{"compound": "Ga5N6Sc", "space_group": "R3, #146", "system": "neutral nitrogen self-interstitial, 24-atom cell", "method": "GGA-PBEsol", "cell spin magnetic moment [μB]": 1, "maximum atom-resolved spin moment [μB]": 0.271}